tetragonal Hf3SnO8 (P-4m2) by GGA-PBE => calculated lowest direct bandgap 2.441 eV
orthorhombic silver copper selenide (AgCuSe) (Cmcm) by PBEsol0 (remark: doubtful) => calculated lowest direct bandgap 1.308 eV
monoclinic Sc2In2AlN5 (C2/m), ε_[010] = +0.75%, uniaxial by r²SCAN => calculated lowest direct bandgap 2.034 eV
orthorhombic titanium orthosilicate (TiSiO4) (Ima2), under an applied pressure of 3 GPa by GGA-PBEsol => calculated lowest direct bandgap 4.079 eV